YOI (P4/nmm) by r2SCAN+D3 => calculated E$_g$ 3.9 eV
AlF$_6$NaV (Imma, No. 74) by hybrid DFT (HSE06) => calculated E$_g$ 3.5 eV
ScVO(BO3) (Pnma) by DFT (r2SCAN) => calculated E$_g$ 0.6 eV
AuS$_2$Tl (P2/c, No. 13) by hybrid DFT (HSE06) => calculated E$_g$ 1.2 eV
Cs4CoO2Te (Immm) by r2SCAN+rVV10 => calculated E$_g$ 0.3 eV
S$_3$SeSi$_2$ (P2$_1$, No. 4) by r2SCANh => calculated E$_g$ 3.7 eV
BaCa$_2$ (I4/mmm, No. 139) by DFT (r2SCAN) => calculated E$_g$ 0.0 eV
F$_3$RbV (R-3m, No. 166) by r2SCAN+U => calculated E$_g$ 2.9 eV